DFT (PBE) gives B2NP [R3m] (remark: without LO-TO splitting) a highest zone-center phonon frequency of 971 cm-1.